DFT (PBE) predicts that the (010) facet of ZrTi₇N₄ (Amm2, orthorhombic) (d_slab = 10.5 Å) has a density of electronic states g(E) within roughly 0.2 eV on either side of the Fermi level of 0.828 states/eV per atom.
MACE-MPA-0 (machine-learned potential) predicts that neutral C in an interstitial position in nickel monoaluminide (R-3m, rhombohedral) (32-site supercell, μ_Ni at the Ni-rich limit) has a ΔEf of 1.41 eV.
r2SCAN meta-GGA predicts that the (010) surface of monoclinic NaOH (P21/m) (6.7 Å film) (remark: doubtful: it includes the strain energy of another functional's geometry) has a surface energy of 0.51 J m⁻².
PBE+D3(BJ) gives Al₄P₃As (R3m, rhombohedral) a me* of 0.33 m₀.